{"formula": "a free-standing (101) film of 6 cation layers cut from anatase (I41/amd) TiO2", "case": "2×1 cell, bare, doped with 1 Y for Ti and 1 interstitial H per 39 Å² cell, dopants in the middle layers", "xc": "r²SCAN+rVV10", "remark": "not checked against measurements", "solution energy (taking up bixbyite Y2O3 and H2O and giving off rutile TiO2) [eV per Y]": 0.583, "magnitude of the doping-induced change in the vacuum-level step [eV]": 0.14}
{"formula": "freestanding Hf0.5Zr0.5O2 membrane with (001) faces and 6 cation layers, derived from the polar oIII polymorph (Pca2_1)", "case": "polar axis c, Hf and Zr in alternate planes, 1×2 cell, with 2 × (OH⁻ added on the positive face and H⁺ added on the negative face), doped with 1 Y for Hf and 1 interstitial H per 53 Å² cell, dopants in the outermost cation layer at the polarization's negative face", "xc": "one-shot HSE06 on r²SCAN+rVV10 orbitals and geometries", "remark": "not checked against measurements", "incorporation energy of Y from bixbyite Y2O3 and H2O, with monoclinic HfO2 as by-product [eV per Y]": -1.543}
{"formula": "freestanding HfO2 membrane with (100) faces and 6 cation layers, derived from the polar oIII polymorph (Pca2_1)", "case": "polar axis c, 1×2 cell, bare, doped with 1 Y for Hf and 1 interstitial H per 51 Å² cell, dopants in the middle layers", "xc": "one-shot HSE06 on r²SCAN+rVV10 orbitals and geometries", "remark": "not checked against measurements; the doped film is only metastable", "incorporation energy of Y from bixbyite Y2O3 and H2O, with monoclinic HfO2 as by-product [eV per Y]": 0.345}